Relaxed structures from a DFT study of interstitial Zn at the Ga core of the 90° Shockley partial in GaSb (F-43m)

They can include metastable forms and reference structures, such as a clean host or a free molecule. Learned potentials proposed many of the starting structures, and made any amorphous part.

The defect in the dipole's cell (Ga288Sb288Zn, charge +2), relaxed in r2SCAN:
577
Lattice="21.2393 -21.3152 0.0118 23.7565 21.3152 -0.032 0 0 17.3492" pbc="T T T"
Sb 22.117 -18.204 0.015
Ga 24.589 -17.301 0.017
Sb 16.975 -14.639 0.011
Sb 24.485 -14.648 0.011
Ga 19.483 -13.749 0.014
Ga 26.947 -13.71 0.01
Sb 11.882 -11.107 0.021
Sb 19.445 -11.086 0.009
Sb 26.92 -11.072 0.001
Ga 21.953 -10.205 0.006
Sb 29.429 -7.568 -0.007
Sb 21.985 -7.546 0.004
Ga 9.293 -6.669 0.019
Ga 24.493 -6.656 0.001
Ga 31.918 -6.701 0.016
Sb 31.966 -4.052 0.014
Sb 9.19 -4.004 0.027
Sb 24.611 -3.996 -0.002
Ga 4.14 -3.107 0.02
Ga 19.66 -3.109 -0.006
Ga 27.123 -3.1 -0.009
Sb 20.01 -0.46 -0.01
Ga 1.215 0.453 0.036
Sb 22.864 3.106 -0.007
Sb 38.352 3.061 0.005
Sb 8.261 3.155 -0.007
Sb 15.571 3.312 -0.001
Ga 25.39 4.011 -0.006
Ga 40.847 4.017 -0.01
Ga 18.061 4.095 0.001
Sb 33.1 6.598 0.023
Sb 18.088 6.719 0.005
Sb 25.504 6.667 -0.003
Ga 28.026 7.542 0.001
Ga 35.63 7.513 -0.005
Ga 13.141 7.578 -0.015
Ga 20.575 7.583 -0.004
Sb 13.129 10.199 -0.012
Sb 20.584 10.225 0.001
Sb 28.061 10.204 -0.002
Ga 15.616 11.056 0.027
Ga 23.071 11.115 -0.008
Ga 30.578 11.079 0.013
Sb 30.543 13.748 -0.003
Sb 23.025 13.768 -0.01
Ga 18.057 14.578 -0.015
Ga 25.516 14.655 -0.012
Sb 25.404 17.312 -0.019
Ga 20.402 18.184 -0.017
Sb 3.759 -0.451 0.104
Ga 8.457 0.497 0.086
Ga 33.077 3.905 0.069
Sb 15.585 13.689 0.068
Ga 34.466 -3.262 0.188
Ga 15.019 0.753 0.237
Sb 34.986 -0.683 0.695
Ga 12.452 0.637 1.498
Sb 37.624 -0.657 1.917
Sb 13.229 -3.912 2.029
Sb 30.629 -11.092 2.149
Ga 13.169 -6.602 2.103
Ga 15.838 -3.064 2.123
Sb 31.103 -0.501 2.119
Sb 23.728 -0.446 2.144
Ga 26.282 0.458 2.089
Ga 42.508 0.473 2.14
Sb 26.642 3.103 2.15
Sb 11.881 3.19 2.065
Ga 7.016 4.074 2.145
Ga 14.314 4.157 2.144
Ga 9.413 7.6 2.112
Ga 24.118 18.194 2.149
Sb 18.389 -18.192 2.179
Ga 20.876 -17.289 2.185
Sb 20.752 -14.638 2.179
Sb 28.186 -14.608 2.162
Ga 15.659 -13.801 2.181
Ga 23.242 -13.751 2.177
Sb 15.653 -11.113 2.173
Sb 23.201 -11.098 2.171
Ga 33.127 -10.277 2.164
Ga 10.621 -10.187 2.196
Ga 18.176 -10.211 2.18
Ga 25.689 -10.2 2.174
Sb 33.115 -7.655 2.166
Sb 25.715 -7.551 2.169
Sb 10.627 -7.49 2.186
Sb 18.214 -7.536 2.182
Ga 20.742 -6.66 2.174
Ga 28.21 -6.677 2.16
Sb 5.446 -3.976 2.197
Sb 20.866 -3.996 2.178
Sb 28.303 -4.021 2.16
Ga 38.004 -3.27 2.168
Ga 30.797 -3.157 2.185
Ga 23.395 -3.095 2.163
Ga 7.951 -3.038 2.235
Sb 16.331 -0.421 2.2
Ga 18.858 0.468 2.158
Sb 4.59 3.103 2.174
Sb 19.164 3.115 2.174
Ga 36.937 3.855 2.167
Ga 21.666 4.009 2.167
Ga 29.213 3.963 2.158
Sb 29.298 6.637 2.161
Sb 36.887 6.564 2.157
Sb 21.772 6.663 2.166
Sb 14.357 6.766 2.175
Ga 31.842 7.494 2.206
Ga 16.856 7.57 2.176
Ga 24.271 7.564 2.165
Sb 16.858 10.2 2.19
Sb 24.308 10.222 2.165
Sb 31.866 10.188 2.18
Ga 19.336 11.092 2.17
Ga 26.812 11.112 2.165
Sb 19.292 13.736 2.169
Sb 26.785 13.775 2.161
Ga 21.765 14.637 2.16
Ga 29.292 14.672 2.169
Sb 21.651 17.289 2.15
Sb 23.769 20.852 2.161
Ga 35.589 -6.811 2.277
Ga 5.058 0.46 2.257
Sb 34.291 3.006 2.291
Sb 35.56 -4.182 2.377
Sb 7.653 -0.37 2.433
Ga 33.549 0.442 2.611
Sb 12.709 -0.436 3.953
Ga 12.052 -3.037 4.238
Sb 41.226 -0.464 4.245
Ga 29.871 0.445 4.238
Ga 38.651 0.451 4.201
Sb 16.973 -14.652 4.345
Sb 24.48 -14.652 4.347
Ga 19.482 -13.76 4.346
Ga 26.953 -13.758 4.346
Sb 19.448 -11.098 4.342
Sb 26.906 -11.116 4.339
Ga 29.387 -10.25 4.325
Ga 14.396 -10.176 4.333
Ga 21.956 -10.215 4.341
Sb 21.989 -7.556 4.337
Sb 29.382 -7.62 4.331
Sb 14.413 -7.482 4.311
Ga 31.881 -6.847 4.334
Ga 24.492 -6.658 4.335
Ga 16.954 -6.607 4.341
Sb 31.88 -4.233 4.33
Sb 24.608 -4.003 4.328
Sb 17.042 -3.926 4.35
Ga 19.62 -3.082 4.338
Ga 27.115 -3.114 4.326
Sb 27.383 -0.459 4.299
Ga 1.239 0.461 4.33
Ga 22.519 0.459 4.336
Sb 15.454 3.126 4.29
Sb 22.876 3.106 4.33
Sb 38.322 3.094 4.32
Sb 8.201 3.231 4.335
Ga 17.947 4.002 4.338
Ga 25.405 4.006 4.321
Ga 40.845 4.004 4.309
Ga 10.656 4.13 4.276
Sb 18.045 6.65 4.342
Sb 25.52 6.669 4.326
Sb 10.66 6.752 4.262
Ga 20.536 7.54 4.333
Ga 35.631 7.497 4.337
Ga 13.133 7.612 4.342
Ga 28.043 7.557 4.325
Sb 13.123 10.231 4.342
Sb 20.565 10.189 4.333
Sb 28.088 10.23 4.327
Ga 23.051 11.095 4.333
Ga 30.611 11.133 4.338
Sb 23.011 13.749 4.33
Sb 30.614 13.822 4.33
Ga 18.056 14.599 4.347
Ga 25.5 14.639 4.327
Sb 25.381 17.295 4.319
Ga 20.41 18.201 4.314
Sb 22.127 -18.201 4.352
Ga 24.599 -17.299 4.357
Sb 11.883 -11.118 4.357
Ga 9.38 -6.522 4.362
Sb 39.217 -4.07 4.361
Sb 9.393 -3.808 4.366
Ga 4.108 -3.121 4.354
Sb 3.746 -0.462 4.358
Sb 19.952 -0.432 4.385
Ga 15.177 0.471 4.397
Sb 30.438 3.059 4.355
Sb 33.094 6.587 4.406
Ga 15.624 11.039 4.368
Sb 15.605 13.663 4.407
Ga 34.289 -3.288 4.542
Ga 33.06 3.892 4.466
Ga 8.778 0.666 4.694
Sb 33.799 -0.696 5.068
Ga 11.053 0.655 5.703
Sb 31.147 -0.673 6.259
Sb 37.664 -0.506 6.432
Ga 42.488 0.457 6.42
Sb 11.834 3.131 6.385
Sb 18.364 -18.204 6.515
Ga 20.86 -17.305 6.52
Sb 20.741 -14.649 6.52
Sb 28.188 -14.609 6.526
Ga 23.236 -13.765 6.519
Ga 15.706 -13.748 6.513
Sb 15.677 -11.077 6.498
Sb 23.19 -11.11 6.514
Sb 30.633 -11.1 6.491
Ga 10.623 -10.182 6.524
Ga 18.195 -10.193 6.505
Ga 25.679 -10.22 6.507
Ga 33.119 -10.247 6.522
Sb 25.697 -7.572 6.507
Sb 33.11 -7.623 6.53
Sb 10.632 -7.484 6.525
Sb 18.227 -7.527 6.496
Ga 20.752 -6.654 6.5
Ga 28.192 -6.718 6.506
Ga 13.165 -6.572 6.496
Sb 28.253 -4.075 6.503
Sb 5.421 -4.011 6.511
Sb 20.875 -3.996 6.493
Sb 13.217 -3.877 6.492
Ga 30.741 -3.274 6.478
Ga 37.962 -3.169 6.509
Ga 7.911 -3.057 6.516
Ga 23.403 -3.097 6.496
Ga 15.809 -3.013 6.548
Sb 23.736 -0.449 6.496
Ga 26.251 0.476 6.482
Sb 4.591 3.115 6.514
Sb 19.138 3.096 6.505
Sb 26.622 3.118 6.5
Ga 14.31 4.024 6.474
Ga 21.65 3.994 6.495
Ga 29.173 4.002 6.494
Ga 37.043 3.986 6.527
Ga 7.031 4.074 6.529
Sb 14.337 6.667 6.487
Sb 21.764 6.653 6.5
Sb 29.283 6.665 6.504
Sb 36.954 6.653 6.503
Ga 16.826 7.535 6.511
Ga 24.268 7.548 6.495
Ga 31.82 7.537 6.541
Ga 9.425 7.582 6.453
Sb 16.847 10.173 6.532
Sb 24.304 10.207 6.498
Sb 31.86 10.218 6.516
Ga 19.331 11.063 6.502
Ga 26.809 11.093 6.497
Sb 19.3 13.706 6.499
Sb 26.773 13.754 6.492
Ga 21.764 14.644 6.496
Ga 29.277 14.644 6.493
Sb 21.655 17.301 6.488
Ga 24.125 18.206 6.488
Sb 23.796 20.868 6.465
Ga 35.597 -6.8 6.58
Sb 35.567 -4.172 6.648
Sb 7.328 -0.44 6.611
Ga 4.849 0.455 6.559
Ga 18.688 0.458 6.569
Sb 34.523 3.06 6.635
Sb 16.087 -0.354 6.727
Ga 35.238 0.488 6.945
Sb 11.063 -0.43 8.201
Ga 30.135 0.449 8.539
Sb 14.444 -7.52 8.643
Ga 11.702 -3.022 8.556
Sb 27.547 -0.459 8.585
Sb 41.383 -0.468 8.625
Ga 38.901 0.434 8.551
Ga 22.53 0.461 8.65
Sb 30.476 3.09 8.633
Ga 10.681 4.095 8.557
Sb 10.656 6.716 8.614
Ga 13.137 7.568 8.648
Sb 22.123 -18.205 8.692
Ga 24.597 -17.305 8.692
Sb 24.491 -14.65 8.688
Sb 16.976 -14.639 8.686
Ga 19.482 -13.746 8.687
Ga 26.956 -13.719 8.684
Sb 11.882 -11.102 8.697
Sb 19.443 -11.082 8.682
Sb 26.922 -11.079 8.68
Ga 14.405 -10.201 8.67
Ga 21.952 -10.203 8.68
Ga 29.417 -10.222 8.668
Sb 29.43 -7.575 8.675
Sb 21.983 -7.542 8.677
Ga 24.49 -6.654 8.675
Ga 31.917 -6.701 8.69
Ga 9.299 -6.637 8.693
Ga 16.981 -6.648 8.672
Sb 31.965 -4.052 8.689
Sb 39.207 -4.1 8.654
Sb 9.206 -3.971 8.693
Sb 17.104 -3.985 8.664
Sb 24.608 -3.993 8.67
Ga 4.141 -3.107 8.693
Ga 19.656 -3.107 8.669
Ga 27.12 -3.099 8.665
Sb 20.016 -0.46 8.662
Ga 8.598 0.433 8.743
Ga 1.221 0.452 8.71
Sb 8.271 3.106 8.66
Sb 22.863 3.106 8.667
Sb 38.353 3.061 8.68
Sb 15.533 3.237 8.671
Ga 33.077 3.906 8.743
Ga 25.388 4.012 8.667
Ga 40.848 4.017 8.666
Ga 18.011 4.065 8.671
Sb 33.1 6.6 8.698
Sb 18.075 6.694 8.677
Sb 25.505 6.667 8.67
Ga 28.027 7.545 8.675
Ga 35.63 7.517 8.669
Ga 20.561 7.571 8.669
Sb 13.128 10.19 8.658
Sb 20.579 10.215 8.675
Sb 28.064 10.208 8.672
Ga 15.613 11.053 8.699
Ga 23.066 11.11 8.666
Ga 30.581 11.089 8.687
Sb 15.584 13.687 8.741
Sb 23.023 13.764 8.664
Sb 30.552 13.759 8.67
Ga 18.056 14.576 8.659
Ga 25.514 14.654 8.662
Sb 25.405 17.311 8.656
Ga 20.402 18.183 8.658
Sb 3.764 -0.452 8.771
Ga 34.466 -3.262 8.862
Ga 14.961 0.679 8.996
Sb 34.985 -0.684 9.37
Ga 12.671 0.648 9.986
Sb 37.623 -0.658 10.591
Sb 13.225 -3.864 10.678
Sb 11.915 3.14 10.669
Sb 28.197 -14.625 10.838
Ga 23.242 -13.75 10.849
Sb 15.653 -11.11 10.846
Sb 23.2 -11.096 10.845
Sb 30.637 -11.121 10.833
Ga 33.127 -10.28 10.832
Ga 25.688 -10.2 10.846
Sb 33.113 -7.658 10.839
Sb 25.714 -7.549 10.842
Ga 20.741 -6.659 10.849
Ga 28.209 -6.676 10.836
Ga 13.17 -6.559 10.772
Sb 28.301 -4.02 10.834
Ga 38.003 -3.272 10.842
Ga 23.395 -3.094 10.838
Ga 15.855 -3.047 10.811
Sb 31.1 -0.5 10.792
Sb 23.738 -0.445 10.813
Ga 26.288 0.461 10.76
Ga 42.507 0.472 10.813
Sb 19.163 3.109 10.84
Sb 26.644 3.106 10.822
Ga 36.936 3.855 10.841
Ga 21.661 4.009 10.838
Ga 29.214 3.966 10.832
Ga 7.035 4.054 10.793
Ga 14.312 4.167 10.8
Sb 29.3 6.64 10.835
Sb 36.887 6.564 10.831
Sb 21.773 6.662 10.837
Sb 14.364 6.77 10.838
Ga 9.432 7.561 10.794
Ga 16.86 7.575 10.844
Ga 24.271 7.565 10.838
Sb 24.308 10.222 10.838
Ga 19.338 11.094 10.843
Ga 26.812 11.113 10.838
Sb 19.292 13.737 10.843
Sb 26.785 13.775 10.835
Ga 21.766 14.637 10.834
Ga 29.292 14.672 10.841
Sb 21.651 17.288 10.824
Ga 24.118 18.193 10.822
Sb 23.768 20.851 10.831
Sb 18.389 -18.193 10.854
Ga 20.876 -17.289 10.857
Sb 20.751 -14.637 10.852
Ga 15.658 -13.8 10.855
Ga 10.623 -10.173 10.869
Ga 18.175 -10.209 10.854
Sb 10.633 -7.473 10.855
Sb 18.212 -7.534 10.857
Ga 35.588 -6.814 10.95
Sb 5.447 -3.978 10.87
Sb 20.867 -3.995 10.851
Ga 30.795 -3.157 10.86
Ga 7.955 -3.046 10.904
Sb 16.424 -0.431 10.891
Ga 5.061 0.456 10.923
Ga 18.916 0.457 10.86
Sb 4.599 3.099 10.853
Ga 31.844 7.499 10.879
Sb 16.861 10.202 10.861
Sb 31.869 10.194 10.853
Sb 34.29 3.006 10.965
Sb 35.559 -4.184 11.051
Sb 7.655 -0.381 11.065
Ga 33.546 0.442 11.284
Sb 12.681 -0.391 12.538
Ga 10.688 4.045 12.843
Ga 12.062 -2.991 12.899
Sb 41.225 -0.465 12.919
Ga 29.871 0.446 12.913
Ga 38.65 0.45 12.874
Sb 15.456 3.121 12.944
Sb 22.126 -18.201 13.025
Ga 24.598 -17.296 13.026
Sb 16.972 -14.653 13.017
Sb 24.478 -14.65 13.019
Ga 19.481 -13.76 13.018
Ga 26.952 -13.759 13.01
Sb 11.883 -11.115 13.028
Sb 19.447 -11.099 13.015
Sb 26.907 -11.117 13.01
Ga 29.39 -10.256 12.996
Ga 14.394 -10.17 13.004
Ga 21.954 -10.214 13.014
Sb 21.989 -7.556 13.01
Sb 29.383 -7.625 13.004
Sb 14.413 -7.473 12.975
Ga 31.881 -6.849 13.007
Ga 24.491 -6.657 13.009
Ga 16.957 -6.613 13.024
Ga 9.383 -6.519 13.033
Sb 31.88 -4.234 13.003
Sb 39.217 -4.071 13.035
Sb 24.609 -4.002 13.002
Sb 17.05 -3.935 13.028
Sb 9.404 -3.803 13.034
Ga 4.108 -3.125 13.025
Ga 19.628 -3.088 13.017
Ga 27.114 -3.109 13
Sb 3.74 -0.466 13.02
Sb 27.383 -0.456 12.973
Ga 1.234 0.462 13
Ga 15.17 0.452 13.025
Ga 22.563 0.461 13.02
Sb 22.883 3.11 13
Sb 30.438 3.06 13.03
Sb 38.321 3.094 12.994
Sb 8.206 3.23 13.024
Ga 17.947 4.003 12.999
Ga 25.409 4.01 12.994
Ga 40.843 4.003 12.982
Sb 10.684 6.69 12.955
Sb 18.049 6.653 13.01
Sb 25.523 6.673 12.999
Ga 20.54 7.542 13.004
Ga 35.631 7.499 13.01
Ga 13.139 7.617 13
Ga 28.046 7.56 12.999
Sb 13.119 10.234 13.013
Sb 20.567 10.191 13.006
Sb 28.09 10.232 13.001
Ga 15.624 11.038 13.038
Ga 23.053 11.095 13.007
Ga 30.613 11.135 13.011
Sb 23.012 13.75 13.003
Sb 30.617 13.824 13.002
Ga 18.056 14.598 13.02
Ga 25.501 14.638 13
Sb 25.381 17.293 12.993
Ga 20.409 18.2 12.988
Sb 20.015 -0.442 13.067
Ga 33.06 3.893 13.14
Sb 33.094 6.588 13.08
Sb 15.604 13.662 13.08
Ga 34.289 -3.289 13.216
Ga 8.65 0.658 13.361
Sb 33.798 -0.696 13.741
Ga 10.983 0.605 14.317
Sb 31.148 -0.673 14.933
Sb 13.22 -3.88 15.145
Sb 37.665 -0.506 15.107
Ga 42.487 0.457 15.094
Sb 11.889 3.178 15.106
Ga 14.389 4.107 15.126
Ga 9.43 7.569 15.121
Sb 23.796 20.868 15.138
Sb 18.361 -18.205 15.188
Ga 20.856 -17.305 15.192
Sb 20.739 -14.649 15.192
Sb 28.184 -14.595 15.198
Ga 23.232 -13.764 15.191
Ga 15.706 -13.749 15.185
Sb 15.676 -11.078 15.168
Sb 23.189 -11.109 15.187
Sb 30.637 -11.11 15.16
Ga 10.624 -10.185 15.197
Ga 18.196 -10.199 15.182
Ga 25.678 -10.219 15.177
Ga 33.12 -10.247 15.197
Sb 25.697 -7.571 15.179
Sb 33.11 -7.624 15.204
Sb 10.632 -7.488 15.196
Sb 18.231 -7.535 15.174
Ga 20.755 -6.659 15.178
Ga 28.191 -6.714 15.174
Ga 13.169 -6.58 15.166
Sb 28.253 -4.071 15.175
Sb 5.416 -4.017 15.186
Sb 20.881 -4.001 15.171
Ga 30.742 -3.274 15.152
Ga 37.962 -3.17 15.183
Ga 7.916 -3.09 15.185
Ga 23.409 -3.099 15.173
Ga 15.813 -3.023 15.223
Sb 23.753 -0.452 15.185
Ga 4.81 0.46 15.228
Ga 18.746 0.477 15.222
Ga 26.263 0.478 15.165
Sb 4.587 3.12 15.187
Sb 19.15 3.114 15.171
Sb 26.624 3.119 15.175
Ga 21.664 4.002 15.165
Ga 29.174 4.003 15.169
Ga 37.042 3.985 15.201
Ga 7.022 4.094 15.206
Sb 14.358 6.729 15.159
Sb 21.769 6.659 15.173
Sb 29.284 6.666 15.179
Sb 36.953 6.652 15.177
Ga 31.821 7.536 15.216
Ga 16.855 7.56 15.181
Ga 24.273 7.551 15.169
Sb 16.856 10.192 15.206
Sb 24.305 10.209 15.172
Sb 31.86 10.217 15.189
Ga 19.341 11.073 15.175
Ga 26.81 11.092 15.17
Sb 19.304 13.714 15.174
Sb 26.772 13.754 15.167
Ga 21.768 14.648 15.17
Ga 29.277 14.638 15.165
Sb 21.656 17.304 15.162
Ga 24.126 18.207 15.162
Ga 35.597 -6.801 15.254
Sb 35.566 -4.172 15.322
Sb 7.284 -0.47 15.3
Sb 16.14 -0.353 15.34
Sb 34.523 3.059 15.31
Ga 35.238 0.487 15.619
Zn 12.943 0.95 16.239
Sb 10.892 -0.578 16.953
Ga 30.139 0.448 17.216
Ga 38.902 0.435 17.226
Ga 14.406 -10.209 17.342
Ga 29.414 -10.213 17.329
Sb 14.446 -7.53 17.314
Ga 16.982 -6.655 17.346
Sb 39.207 -4.099 17.329
Sb 17.107 -3.989 17.337
Ga 11.723 -3.152 17.252
Sb 27.552 -0.46 17.267
Sb 41.385 -0.467 17.301
Ga 22.528 0.462 17.329
Sb 30.476 3.089 17.309
Ga 10.686 4.116 17.281
Sb 10.655 6.735 17.295
